DFT results

Formula	Space group	Case	Theory	Remark	Result	measured
Be2HgZnTeSe3	Cm	-	HSE06	doubtful: it includes the strain energy of another functional's geometry	mixing energy relative to Be₂HgZnTe₄ and Be₂HgZnSe₄ in the P3m1 structure 33.21 meV/atom	-
cubic IrCoCuAl	F4̄3m, no. 216	(110) surface, 6.2-Å-thick slab	vdW-DF	-	WF 4.79 eV	-
ferroelectric LN	R3c, no. 161	Zr dopant on a Li site (Zr(Li)), 1 out of 8	r²SCAN	doubtful: the moment doesn't fit the electron count, so bands are partly filled on this k-mesh	cell spin magnetic moment 1.741 μB; maximum site-projected spin moment 0.183 μB	-
ε-iron monosilicide	P2₁3, no. 198	Ir dopant on a Si site (Ir(Si)), dopant: Ir, 25%	r2SCAN+rVV10	-	cell spin magnetic moment 8.923 μB; maximum site-projected spin moment 2.339 μB	-
MnNiF6	R-3	(11-20) surface, 9.9 Å film	HISS	-	electron affinity (EA) 9.00 eV	-
monoclinic Sr₂ZrPbO₆	P2₁/c, no. 14	Bi dopant on a Zr site (Bi(Zr)), 1 out of 4	r²SCAN	-	unit-cell parameter a 5.851 Å; cell length b 5.951 Å; lattice parameter c 10.17 Å; mean dopant-site bond length (CN = 6) 2.190 Å; relative change in mean atomic volume 1.585 %	-
tetragonal MgPt₂In	I4/mmm, no. 139	-	PBEsol	-	B0 158 GPa	-
rhombohedral BaSrNCl	R3m, no. 160	(112̄0) surface, 15.7-Å-thick slab	PBEsol	-	surface formation energy 0.59 J/m²	-
hexagonal TaAgS₂	P6₃/mmc, no. 194	(101̄0) surface, 11.4-Å-thick slab	r²SCAN	-	mean nearest-neighbor separation 2.424 Å; film thickness (nucleus to nucleus) 9.865 Å; minimum atomic pair distance r_min 2.392 Å	-
γ-MnO2	C2/m	(001) surface, 19.6 Å film	r²SCAN	not the ground state	electron affinity (EA) 7.01 eV	MnO2 (β, P42/mnm): electron affinity 5.29 eV (pyrolytic, n-type, high vacuum after heat treatment)
monoclinic ordered In₀.₄Al₀.₆As	Cm, no. 8	-	HISS	-	calculated lowest direct bandgap 2.092 eV	-
Ba3Pd7In2	C2/m	(100) surface, 9.4 Å film	PBEsol	-	WF 3.37 eV	-
ZrW2Cr2MoN6	P312	-	PBEsol	-	E_form -0.68 eV/atom	-
orthorhombic Li₄Ba₂AsP₃	Amm2, no. 38	-	r²SCAN	-	volume 20.7 Å³/atom	-
monoclinic InGaNb₂O₈	P2, no. 3	-	r²SCAN	-	elastic Debye temperature θD 506.4 K	-
LaC8	P6/mmm	(10-10) surface, 8.6 Å film	r2SCAN+SOC	-	WF 1.63 eV	-
rhombohedral Ge₆SnTe₈	R3̄, no. 148	atomically thin sheet, 2-layer	HSEsol	-	calculated lowest direct bandgap 0.643 eV	-
tetragonal BaAuAgGe₂	I4̄m2, no. 119	(100) surface, 4.6-Å-thick slab	r²SCAN	-	density of states N(E) averaged over approximately EF ± 0.2 eV 0.620 states/eV per atom	-
Zr2N	I41/amd	As substituting for N, 1 in 10	HSE06	doubtful: it includes the strain energy of another functional's geometry	substitutional energy 3.76 eV	-
tetragonal HfVTa₄Si₄	P4/m, no. 83	-	MACE-MPA-0 (machine-learned potential)	-	B0 200 GPa	-
hexagonal manganese(II) selenide (MnSe)	P6₃/mmc, no. 194	(112̄0) surface, 5.6-Å-thick slab	PBEsol	not the ground state	WF 4.60 eV	-
orthorhombic NaCNS	Pnma, no. 62	(010) surface, 10.0-Å-thick slab	HSE06	-	calculated lowest direct bandgap 5.151 eV	-
tetragonal Cs₂MgSnS₄	I4̄2m, no. 121	-	r²SCAN	-	calculated VBM–CBM gap 2.90 eV	-
orthorhombic LaNi₂PN	Cmcm, no. 63	-	r²SCAN	-	volumetric mass density 7.299 g cm⁻³; mean nearest-neighbor separation 2.171 Å; unit-cell parameter a 3.635 Å; cell length b 11.19 Å; lattice parameter c 6.742 Å; average distance d_avg from P to the 6 nearest atoms 2.318 Å	-
orthorhombic LaTaN₂O	Fmm2, no. 42	P dopant on a N site (P(N)) (6-fold site), 1 out of 16	HSEsol	-	calculated widest band gap in the vicinity of the Fermi level 1.596 eV; calculated gap between the highest occupied and lowest unoccupied levels 1.596 eV	undoped LaTaN2O (phase not stated): optical gap 2.0 eV (powder, diffuse reflectance onset)
orthorhombic cobalt phosphosulfide (CoPS)	Pmn2₁, no. 31	(010) surface, 8.7-Å-thick slab	mBEEF	doubtful: it includes the strain energy of another functional's geometry	surface formation energy 1.49 J/m²	-
orthorhombic PtPd₅Cu₆	Cmmm, no. 65	(010) surface, 18.9-Å-thick slab	r²SCAN	doubtful	density of states N(E) averaged over approximately EF ± 0.2 eV 0.994 states/eV per atom	-
rhombohedral Ni₆AgS₈	R3̄, no. 148	neutral vacancy on the S sublattice (V(S)) (next to 4 Ni), 30-atom cell, μi = μi(pure element)	PBEsol	-	ΔEf 0.79 eV	-
cubic cadmium(II) sulfide	F4̄3m, no. 216	I dopant on a S site (I(S)), dopant: I, 12.5%	HSE06	-	calculated widest band gap in the vicinity of the Fermi level 1.741 eV; calculated gap between the highest occupied and lowest unoccupied levels 0.000 eV	undoped CdS (sphalerite, F-43m): band gap 2.42 eV (298 K)
Mg3ZnSi2O8	R-3m	S substituting for O (3-fold site), 1 in 16	r²SCAN	-	unit-cell parameter a 5.852 Å; lattice parameter c 14.09 Å; average distance from the dopant site to its nearest neighbor 2.043 Å; relative change in mean atomic volume 5.840 %	-
Pt3Ag2	-	(0001) film, about 12 Å thick, with Ru for the outermost Pt	rev-vdW-DF2	-	calculated VBM–CBM gap 0.00 eV	-
monoclinic Sr₃Pd₂As₃	P2₁/m, no. 11	neutral vacancy on the Sr sublattice (V(Sr)) (9-fold site), 32-atom supercell	OFR2	-	density of states N(E) averaged over approximately EF ± 0.4 eV 0.452 states/eV per atom	-